Task: estimate the DFT (PBEsol) result for MgCaGe2P4 [I-4] (same cell size and shape as CaMgSi2P4).
Answer: mean electron mass 0.22 m_e

Task: estimate the hybrid DFT (HSE06) result for Si2CN4 [Aea2] (uniaxial strain ε = -0.5% along [010]).
Answer: mean electron mass 0.94 m_e

Task: estimate the SG4 result for InGa3Al2N6 [C222].
Answer: mean electron mass 0.19 m_e

Q: What does DFT (PBEsol) give for Zn4MgSe4Te [Imm2] (under biaxial strain of -1.2% in the (001) plane)?
A: The mean electron mass is 0.11 m_e.

Q: What does r2SCAN+D3(BJ) give for C6H6In2F2O4 [P-1]?
A: The mean electron mass is 0.97 m_e.

Q: What does DFT (LDA) give for C10H9BrClNO2 [P21] (under 2 GPa)?
A: The mean electron mass is 2.89 m_e.

Task: estimate the DFT (PBEsol) result for LaKSiSe2S2 [P21] (remark: doubtful).
Answer: mean electron mass 1.38 m_e

Q: What does rMS-RPBEl give for carbon diselenide [P42/mnm] (remark: doubtful)?
A: The mean electron mass is 1.12 m_e.